Simulation summary

| formula | symmetry | case | functional | calculated E_gap [eV] | experimental value |
|---|---|---|---|---|---|
| MoSSe | - | sheet | TPSS | 1.6 | - |
| Pb2ZrSnO6 | P4mm, tetragonal | P4mm order with 33% unlike pairs | hybrid DFT (HSE06) | 3.4 | - |
| beta-Ag2Te | - | -4.5% biaxial strain in the (010) plane | DFT (PBEsol) | 0.0 | unstrained Ag2Te (P21/c): band gap 0.06 eV (bulk) |
| BaPbTi2O6 | Pmm2 | -1.5% biaxial strain in the (100) plane | hybrid DFT (HSE06) | 3.6 | - |